DFT results

Crystal & Case & Method & Remark & log₁₀ of the uptake selectivity ratio, TiN(100) over Si3N4, at 150 °C & log₁₀ of the uptake selectivity ratio, TiN(100) over Si3N4, at 250 °C \\
\hline
clean TiN(100) slab versus an a-Si3N4 slab with mixed termination (4.3 NH2 + 4.3 NH per nm²) & initial uptake of RuO4 after the inhibitor CF3COOH (100 Pa; a full layer wherever it stays), p_precursor = 10 Pa & transition-state theory on rev-vdW-DF2//r²SCAN+rVV10 (no better than guessing on published processes) & this method missed its lab check on sticking probabilities; first steps on ideal surfaces, not a film's selectivity; one patch of a glass that a learned potential made; the slab has a lower form; this approach missed its lab check on selectivity; uptake on Si3N4 is rough; uptake on TiN(100) is rough & 9.5 & 7.4 \\